We ran PBEsol+D3(BJ) on a sheet of InSbSTe2 (space group R3m) (1 layer) and found that its ΔE_f is -0.10 eV/atom.